{"formula": "cubic TiHf3C3N", "sg": "Pm-3m", "xc": "r²SCAN", "magnetization M [μB per atom]": 0.00}
{"formula": "rhombohedral MnLiIO6", "sg": "R3", "xc": "r2SCAN+U", "m*_DOS,e [mₑ]": 5.58, "closest approach in energy of the next band to the lowest conduction band in the vicinity of the CBM [eV]": 0.53, "lightest principal electron mass [mₑ]": 2.12, "effective electron mass mn* in the direction of largest mass [mₑ]": 3.41, "energy separation to the next conduction band at the CBM [eV]": 1.03, "hole density-of-states effective mass [mₑ]": 10.12}
{"formula": "tetragonal lithium thallium fluoride (LiTl4F5)", "sg": "I4/m", "xc": "r²SCAN", "ε∞ (r2SCAN)": 4.14}
{"formula": "monoclinic tin tantalum oxide (Sn2Ta2O7)", "sg": "Cc", "xc": "r2SCAN with independent particles and HSE06's gap, at long wavelengths", "long-wavelength birefringence in the independent-particle approximation": 0.042, "static refractive index in the independent-particle approximation": 2.39}
{"formula": "orthorhombic Al2ZnSiP4", "sg": "Pmn21", "xc": "r2SCAN+rVV10", "lowest zone-centre optical mode frequency [cm-1]": 87, "highest zone-centre phonon wavenumber with the longitudinal-optical (LO) correction [cm-1]": 517}
{"formula": "monoclinic MgBr2O4", "sg": "P21/c", "xc": "r²SCAN", "atomic volume [A^3/atom]": 16.8}
{"formula": "tetragonal SrBa3B8S16", "sg": "P422", "xc": "r²SCAN", "mass density [g cm⁻³]": 3.10, "E_compound − E_competing phases [meV/atom]": 25, "cohesive energy Ec [eV/atom]": 4.86}
{"formula": "NaAsS2", "sg": "P21", "xc": "r²SCAN", "ΔEf [eV/atom]": -0.71}